Simulation summary

[DFT (r2SCAN)] monoclinic hafnium niobium carbide Hf3Nb2C5 (C2/m), Hf(Nb)^0, periodic cell with 30 atoms: mean outward NN displacement Δr around the defect = 0.024 Å, maximum host-atom displacement Δr_max = 0.024 Å
[DFT-PBEsol] rock-salt sodium bromide, Li(Na), substitution level 1/16: calculated maximum gap around the Fermi energy = 4.081 eV, calculated HOMO-LUMO gap = 4.081 eV; vs measured: undoped NaBr (NaCl structure, Fm-3m): band gap 7.5 eV (approximate value)
[DFT-PBEsol] trigonal beryllium zinc sulfide BeZn2S3 (P3m1), (11-20)-oriented surface, 7.3 Å thick: calculated band gap Eg = 2.98 eV
[PET-MAD-S 1.6 (machine-learned potential)] Au2CuSn3 (P-3m1), (10-10) surface, 11.1 Å film: γ_surf = 0.75 J/m2
[DFT-PBEsol] hexagonal MoPt intermetallic (P-6m2), Mo(Pt)^0, (0001)-oriented, in-plane biaxial strain of -1%, supercell size 36 atoms: mean outward NN displacement Δr around the defect = -0.008 Å, maximum host-atom displacement Δr_max = 0.038 Å
[DFT-PBEsol] trigonal Ti4Al2CN (P-3m1): near-Fermi-level density of states (DOS, window half-width ≈ 0.2 eV) = 0.449 states/eV per atom
[SCAN] wurtzite AlN (P63mc), (10-10) surface, 13.5 Å film: ionisation energy = 5.88 eV; vs measured: AlN (P63mc): ionisation energy 9.5 eV (air-exposed epitaxial film, unchanged after sputter and anneal, synchrotron ARUPS)
[DFT (r2SCAN)] orthorhombic ordered PtSi0.5Ge0.5 (Pmc21) (remark: doubtful: it includes the strain energy of another functional's geometry): formation energy = -0.57 eV atom⁻¹